First-principles data

According to r²SCAN, dissolved Y in V2N (P-31m) (rich limits set by the pure elements or spontaneous vacancies, ignoring other compounds) (remark: this method missed its lab check) has an activation energy for V-vacancy-mediated diffusion at equilibrium under V-rich conditions, referenced to the most stable site of 4.84 eV and an activation energy for V-vacancy-mediated diffusion at equilibrium under N-rich conditions, referenced to the most stable site of 3.19 eV.